Relaxed structures from a DFT study of these cases, among others:
- the reaction 1/2 H2(g) → H(surface) on initially bare Pd(111), after adsorbing 1.3 H per nm²
- the reaction H(g) → H(surface) on initially bare Pd(111), after adsorbing 1.3 H per nm²
- the removal of one surface atom as Pd(g) on initially bare Pd(111), after adsorbing 1.3 H per nm²
- the removal of one surface atom as Pd(g) on bare Pd(111)
- the reaction 1/2 H2(g) → H(surface) on initially bare Pd(111), after adsorbing 3.8 H per nm²
- the reaction H(g) → H(surface) on initially bare Pd(111), after adsorbing 3.8 H per nm²
- the removal of one surface atom as Pd(g) on initially bare Pd(111), after adsorbing 3.8 H per nm²
- the reaction 1/2 H2(g) → H(surface) on initially bare Pd(111), after adsorbing 5.1 H per nm²

They can include metastable forms and reference structures, such as a clean host or a free molecule. Learned potentials proposed many of the starting structures, and made any amorphous part.

The surface at one coverage (HPd60, net moment 23.6 μB), relaxed in r2SCAN+rVV10 with the first 24 atoms held:
61
Lattice="9.5295 0 0 -4.7647 8.2528 0 0 0 28" pbc="T T F"
Pd 3.176 0 2
Pd 7.941 0 2
Pd 0.794 1.376 2
Pd 5.559 1.376 2
Pd -1.588 2.751 2
Pd 3.176 2.751 2
Pd 0.794 4.126 2
Pd 5.559 4.126 2
Pd -1.588 5.502 2
Pd 3.177 5.502 2
Pd -3.971 6.877 2
Pd 0.794 6.877 2
Pd 1.588 0 4.246
Pd 6.353 0 4.246
Pd -0.794 1.376 4.246
Pd 3.971 1.376 4.246
Pd 1.588 2.751 4.246
Pd 6.353 2.751 4.246
Pd -0.794 4.126 4.246
Pd 3.971 4.126 4.246
Pd -3.176 5.502 4.246
Pd 1.588 5.502 4.246
Pd -0.794 6.877 4.246
Pd 3.971 6.877 4.246
Pd -0.002 0.004 6.478
Pd 2.382 1.376 6.482
Pd 7.145 1.376 6.486
Pd 4.766 2.75 6.486
Pd 0.001 2.753 6.486
Pd -2.382 4.127 6.489
Pd 2.387 4.127 6.478
Pd 0 5.5 6.486
Pd 4.766 5.503 6.486
Pd -2.384 6.877 6.486
Pd 2.382 6.877 6.482
Pd -0.002 8.249 6.478
Pd 3.18 0.003 8.718
Pd 7.945 -0.001 8.718
Pd 0.795 1.373 8.718
Pd 5.561 1.379 8.723
Pd -1.588 2.753 8.733
Pd 3.174 2.754 8.718
Pd 0.792 4.128 8.723
Pd 5.56 4.128 8.733
Pd -1.588 5.503 8.733
Pd 3.174 5.502 8.718
Pd -3.969 6.876 8.723
Pd 0.795 6.882 8.718
Pd 1.591 0.005 10.969
Pd 6.355 0 10.969
Pd -0.785 1.364 10.973
Pd 3.969 1.378 10.969
Pd 6.339 2.728 11.007
Pd 1.591 2.752 10.97
Pd -0.763 4.13 11.006
Pd 3.955 4.129 10.973
Pd -3.19 5.53 11.007
Pd 1.591 5.507 10.969
Pd -0.785 6.895 10.973
Pd 3.969 6.88 10.969
H -2.381 4.129 11.79

The surface at one coverage (H3Pd60, net moment 22.4 μB), relaxed in r2SCAN+rVV10 with the first 24 atoms held:
63
Lattice="9.5295 0 0 -4.7647 8.2528 0 0 0 28" pbc="T T F"
Pd 3.176 0 2
Pd 7.941 0 2
Pd 0.794 1.376 2
Pd 5.559 1.376 2
Pd -1.588 2.751 2
Pd 3.176 2.751 2
Pd 0.794 4.126 2
Pd 5.559 4.126 2
Pd -1.588 5.502 2
Pd 3.177 5.502 2
Pd -3.971 6.877 2
Pd 0.794 6.877 2
Pd 1.588 0 4.246
Pd 6.353 0 4.246
Pd -0.794 1.376 4.246
Pd 3.971 1.376 4.246
Pd 1.588 2.751 4.246
Pd 6.353 2.751 4.246
Pd -0.794 4.126 4.246
Pd 3.971 4.126 4.246
Pd -3.176 5.502 4.246
Pd 1.588 5.502 4.246
Pd -0.794 6.877 4.246
Pd 3.971 6.877 4.246
Pd 4.764 0.002 6.486
Pd 2.384 1.376 6.486
Pd 7.147 1.375 6.489
Pd 0.002 2.747 6.476
Pd 4.767 2.755 6.476
Pd -2.381 4.126 6.486
Pd 2.382 4.126 6.489
Pd 0 5.5 6.486
Pd 4.763 5.503 6.486
Pd -2.382 6.877 6.467
Pd 2.377 6.877 6.476
Pd 4.763 8.251 6.486
Pd 7.942 -0.001 8.731
Pd 0.791 1.382 8.726
Pd 5.558 1.376 8.731
Pd -1.588 2.753 8.731
Pd 3.177 2.75 8.731
Pd 0.793 4.127 8.731
Pd 5.556 4.122 8.726
Pd -1.589 5.505 8.716
Pd 3.178 5.504 8.731
Pd -3.968 6.878 8.716
Pd 0.8 6.878 8.726
Pd -1.589 8.251 8.716
Pd 6.342 0.015 11.005
Pd 3.954 1.349 10.999
Pd 8.73 1.362 11.005
Pd 1.605 2.75 11.005
Pd 6.37 2.756 11.005
Pd 3.965 4.144 11.005
Pd -0.81 4.157 10.998
Pd -3.169 5.516 10.968
Pd 1.578 5.491 11.005
Pd -0.807 6.879 10.968
Pd 4.004 6.879 10.999
Pd -3.17 8.243 10.968
H 4.762 2.745 11.795
H -0.002 2.76 11.796
H 2.395 6.878 11.796

The surface at one coverage (H4Pd60, net moment 21.7 μB), relaxed in r2SCAN+rVV10 with the first 24 atoms held:
64
Lattice="9.5295 0 0 -4.7647 8.2528 0 0 0 28" pbc="T T F"
Pd 3.176 0 2
Pd 7.941 0 2
Pd 0.794 1.376 2
Pd 5.559 1.376 2
Pd -1.588 2.751 2
Pd 3.176 2.751 2
Pd 0.794 4.126 2
Pd 5.559 4.126 2
Pd -1.588 5.502 2
Pd 3.177 5.502 2
Pd -3.971 6.877 2
Pd 0.794 6.877 2
Pd 1.588 0 4.246
Pd 6.353 0 4.246
Pd -0.794 1.376 4.246
Pd 3.971 1.376 4.246
Pd 1.588 2.751 4.246
Pd 6.353 2.751 4.246
Pd -0.794 4.126 4.246
Pd 3.971 4.126 4.246
Pd -3.176 5.502 4.246
Pd 1.588 5.502 4.246
Pd -0.794 6.877 4.246
Pd 3.971 6.877 4.246
Pd 0 0 6.489
Pd 4.764 0 6.489
Pd 2.382 1.375 6.489
Pd 7.147 1.375 6.489
Pd 0 2.751 6.471
Pd 4.765 2.751 6.471
Pd -2.383 4.126 6.489
Pd 2.382 4.126 6.489
Pd 0 5.502 6.489
Pd 4.765 5.502 6.489
Pd -2.382 6.877 6.471
Pd 2.382 6.877 6.471
Pd 0.793 1.379 8.73
Pd 5.558 1.379 8.73
Pd -1.585 2.751 8.73
Pd 3.18 2.752 8.73
Pd 0.793 4.124 8.73
Pd 5.558 4.124 8.73
Pd -1.589 5.505 8.73
Pd 3.175 5.505 8.73
Pd -3.967 6.878 8.73
Pd 0.797 6.878 8.73
Pd 3.175 8.25 8.73
Pd -1.59 8.25 8.73
Pd 1.58 0.017 11.006
Pd 6.345 0.017 11.006
Pd 3.963 1.361 11.006
Pd 8.727 1.361 11.006
Pd 1.607 2.752 11.006
Pd 6.372 2.752 11.006
Pd -0.803 4.143 11.006
Pd 3.962 4.143 11.006
Pd 1.58 5.488 11.006
Pd 6.345 5.488 11.006
Pd -0.775 6.878 11.006
Pd 3.99 6.878 11.006
H 0.001 2.753 11.805
H 4.765 2.752 11.805
H -2.382 6.88 11.805
H 2.384 6.879 11.805

The surface at one coverage (H6Pd60, net moment 20.5 μB), relaxed in r2SCAN+rVV10 with the first 24 atoms held:
66
Lattice="9.5295 0 0 -4.7647 8.2528 0 0 0 28" pbc="T T F"
Pd 3.176 0 2
Pd 7.941 0 2
Pd 0.794 1.376 2
Pd 5.559 1.376 2
Pd -1.588 2.751 2
Pd 3.176 2.751 2
Pd 0.794 4.126 2
Pd 5.559 4.126 2
Pd -1.588 5.502 2
Pd 3.177 5.502 2
Pd -3.971 6.877 2
Pd 0.794 6.877 2
Pd 1.588 0 4.246
Pd 6.353 0 4.246
Pd -0.794 1.376 4.246
Pd 3.971 1.376 4.246
Pd 1.588 2.751 4.246
Pd 6.353 2.751 4.246
Pd -0.794 4.126 4.246
Pd 3.971 4.126 4.246
Pd -3.176 5.502 4.246
Pd 1.588 5.502 4.246
Pd -0.794 6.877 4.246
Pd 3.971 6.877 4.246
Pd 2.378 1.375 6.477
Pd 7.143 1.375 6.477
Pd -0.002 2.751 6.488
Pd 4.762 2.751 6.488
Pd -2.381 4.127 6.475
Pd 2.384 4.127 6.475
Pd 0.004 5.502 6.487
Pd 4.769 5.502 6.487
Pd -2.38 6.876 6.491
Pd 2.385 6.876 6.491
Pd -0.001 8.251 6.47
Pd 4.764 8.251 6.47
Pd 3.182 0.001 8.727
Pd 7.947 0.001 8.727
Pd 0.798 1.373 8.72
Pd 5.563 1.373 8.72
Pd -1.588 2.755 8.728
Pd 3.177 2.755 8.728
Pd 0.795 4.13 8.735
Pd 5.559 4.13 8.735
Pd -1.592 5.501 8.742
Pd 3.173 5.501 8.742
Pd 0.791 6.878 8.735
Pd 5.556 6.878 8.735
Pd 1.611 0.014 10.997
Pd 6.376 0.015 10.997
Pd -0.801 1.393 10.989
Pd 3.964 1.393 10.989
Pd 1.584 2.724 10.997
Pd 6.348 2.724 10.997
Pd -0.786 4.103 11.028
Pd 3.979 4.103 11.028
Pd -3.169 5.519 11.036
Pd 1.596 5.519 11.036
Pd -0.813 6.893 11.027
Pd 3.952 6.893 11.027
H 0.019 0.037 11.816
H 4.784 0.037 11.816
H 2.371 4.092 11.819
H 7.135 4.092 11.819
H -0.009 5.505 11.833
H 4.756 5.505 11.833

The surface at one coverage (H9Pd60, net moment 18.9 μB), relaxed in r2SCAN+rVV10 with the first 24 atoms held:
69
Lattice="9.5295 0 0 -4.7647 8.2528 0 0 0 28" pbc="T T F"
Pd 3.176 0 2
Pd 7.941 0 2
Pd 0.794 1.376 2
Pd 5.559 1.376 2
Pd -1.588 2.751 2
Pd 3.176 2.751 2
Pd 0.794 4.126 2
Pd 5.559 4.126 2
Pd -1.588 5.502 2
Pd 3.177 5.502 2
Pd -3.971 6.877 2
Pd 0.794 6.877 2
Pd 1.588 0 4.246
Pd 6.353 0 4.246
Pd -0.794 1.376 4.246
Pd 3.971 1.376 4.246
Pd 1.588 2.751 4.246
Pd 6.353 2.751 4.246
Pd -0.794 4.126 4.246
Pd 3.971 4.126 4.246
Pd -3.176 5.502 4.246
Pd 1.588 5.502 4.246
Pd -0.794 6.877 4.246
Pd 3.971 6.877 4.246
Pd 4.765 -0.001 6.474
Pd 9.528 0 6.478
Pd 2.382 1.377 6.478
Pd 7.148 1.374 6.478
Pd 0 2.75 6.494
Pd 4.768 2.751 6.487
Pd -2.381 4.127 6.478
Pd 2.382 4.124 6.478
Pd -0.001 5.501 6.478
Pd 4.765 5.501 6.474
Pd -2.384 6.879 6.487
Pd 2.381 6.874 6.487
Pd 3.178 0.001 8.733
Pd 7.946 0.007 8.74
Pd 0.796 1.376 8.744
Pd 5.559 1.377 8.733
Pd -1.588 2.752 8.744
Pd 3.172 2.752 8.74
Pd 0.796 4.13 8.744
Pd 5.559 4.128 8.733
Pd -1.584 5.498 8.74
Pd 3.178 5.504 8.733
Pd -3.969 6.878 8.733
Pd 0.796 6.88 8.733
Pd 3.985 1.391 11.016
Pd 1.6 2.754 11.05
Pd 6.329 2.754 11.026
Pd -0.796 4.138 11.05
Pd 3.985 4.117 11.015
Pd -3.17 5.521 11.016
Pd 1.603 5.527 11.027
Pd -0.808 6.885 11.016
Pd 3.956 6.876 11.016
Pd -3.161 8.233 11.026
Pd 1.595 8.239 11.016
Pd 8.733 1.37 11.051
H 4.767 0.003 11.84
H 2.41 1.351 11.847
H 7.112 1.371 11.847
H 7.113 4.137 11.847
H 2.411 4.158 11.848
H 0.014 5.542 11.848
H 4.767 5.505 11.841
H 4.779 8.22 11.848
H 0.003 2.754 11.862

The surface at one coverage (H12Pd60, net moment 17.6 μB), relaxed in r2SCAN+rVV10 with the first 24 atoms held:
72
Lattice="9.5295 0 0 -4.7647 8.2528 0 0 0 28" pbc="T T F"
Pd 3.176 0 2
Pd 7.941 0 2
Pd 0.794 1.376 2
Pd 5.559 1.376 2
Pd -1.588 2.751 2
Pd 3.176 2.751 2
Pd 0.794 4.126 2
Pd 5.559 4.126 2
Pd -1.588 5.502 2
Pd 3.177 5.502 2
Pd -3.971 6.877 2
Pd 0.794 6.877 2
Pd 1.588 0 4.246
Pd 6.353 0 4.246
Pd -0.794 1.376 4.246
Pd 3.971 1.376 4.246
Pd 1.588 2.751 4.246
Pd 6.353 2.751 4.246
Pd -0.794 4.126 4.246
Pd 3.971 4.126 4.246
Pd -3.176 5.502 4.246
Pd 1.588 5.502 4.246
Pd -0.794 6.877 4.246
Pd 3.971 6.877 4.246
Pd 0 -0.001 6.481
Pd 4.764 -0.001 6.481
Pd 2.382 1.375 6.481
Pd 7.147 1.375 6.481
Pd 0 2.75 6.481
Pd 4.764 2.75 6.481
Pd -2.383 4.126 6.481
Pd 2.382 4.126 6.481
Pd 0 5.501 6.481
Pd 4.764 5.501 6.481
Pd -2.383 6.877 6.481
Pd 2.382 6.877 6.481
Pd 3.177 0 8.744
Pd 7.941 0 8.744
Pd 0.794 1.375 8.744
Pd 5.559 1.375 8.744
Pd -1.588 2.751 8.744
Pd 3.177 2.751 8.744
Pd 0.794 4.126 8.744
Pd 5.559 4.126 8.744
Pd -1.588 5.502 8.744
Pd 3.177 5.502 8.744
Pd -3.97 6.877 8.744
Pd 0.794 6.877 8.744
Pd 1.588 -0.001 11.04
Pd 6.353 0 11.04
Pd -0.794 1.375 11.04
Pd 3.971 1.375 11.04
Pd 1.588 2.751 11.04
Pd 6.353 2.75 11.04
Pd -0.794 4.126 11.04
Pd 3.971 4.126 11.04
Pd -3.177 5.501 11.04
Pd 1.588 5.501 11.04
Pd -0.794 6.877 11.04
Pd 3.971 6.877 11.04
H 2.384 1.373 11.871
H 7.147 1.374 11.871
H 0.001 2.749 11.871
H 4.765 2.75 11.871
H -2.382 4.124 11.871
H 2.383 4.124 11.871
H 0.001 5.5 11.871
H 4.766 5.5 11.871
H -2.381 6.876 11.871
H 2.384 6.875 11.871
H -4.764 8.251 11.871
H 0.001 8.251 11.871

The surface at one coverage (H18Pd60, net moment 12.4 μB), relaxed in r2SCAN+rVV10 with the first 24 atoms held:
78
Lattice="9.5295 0 0 -4.7647 8.2528 0 0 0 28" pbc="T T F"
Pd 3.176 0 2
Pd 7.941 0 2
Pd 0.794 1.376 2
Pd 5.559 1.376 2
Pd -1.588 2.751 2
Pd 3.176 2.751 2
Pd 0.794 4.126 2
Pd 5.559 4.126 2
Pd -1.588 5.502 2
Pd 3.177 5.502 2
Pd -3.971 6.877 2
Pd 0.794 6.877 2
Pd 1.588 0 4.246
Pd 6.353 0 4.246
Pd -0.794 1.376 4.246
Pd 3.971 1.376 4.246
Pd 1.588 2.751 4.246
Pd 6.353 2.751 4.246
Pd -0.794 4.126 4.246
Pd 3.971 4.126 4.246
Pd -3.176 5.502 4.246
Pd 1.588 5.502 4.246
Pd -0.794 6.877 4.246
Pd 3.971 6.877 4.246
Pd 4.771 -0.001 6.506
Pd 2.367 1.374 6.501
Pd 7.131 1.375 6.501
Pd 0.007 2.749 6.507
Pd 4.769 2.75 6.505
Pd 2.366 4.125 6.501
Pd 7.132 4.125 6.503
Pd 0.007 5.501 6.508
Pd 4.769 5.501 6.505
Pd -2.398 6.876 6.503
Pd 2.366 6.877 6.501
Pd -4.76 8.251 6.505
H -0.806 4.123 7.713
H -0.782 6.879 7.728
H -0.75 1.369 7.756
H 4 1.378 7.757
H 4.012 4.126 7.754
H 4.011 6.874 7.76
Pd 0.804 1.375 8.855
Pd 5.569 1.375 8.854
Pd 3.153 2.751 8.853
Pd 7.921 2.75 8.856
Pd 0.803 4.126 8.854
Pd 5.569 4.126 8.855
Pd -1.607 5.501 8.857
Pd 3.152 5.501 8.853
Pd -3.96 6.876 8.856
Pd 0.803 6.876 8.854
Pd -1.609 8.251 8.856
Pd 3.153 8.252 8.853
Pd 1.584 0.001 11.17
Pd 6.348 0.001 11.167
Pd 3.967 1.377 11.178
Pd 8.731 1.376 11.179
Pd 1.584 2.752 11.168
Pd 6.349 2.752 11.169
Pd -0.798 4.127 11.18
Pd 3.967 4.128 11.178
Pd 1.584 5.503 11.166
Pd 6.349 5.503 11.17
Pd -0.798 6.878 11.18
Pd 3.966 6.878 11.179
H 9.525 0 12.007
H 2.376 1.376 12.003
H 7.142 1.371 12.002
H -0.002 2.752 12.007
H 4.762 2.753 12.007
H 2.374 4.129 12.001
H 7.14 4.124 12.004
H -0.001 5.497 12.007
H 4.763 5.502 12.006
H -2.387 6.879 12.004
H 2.376 6.88 12.002
H -0.008 8.251 12.007
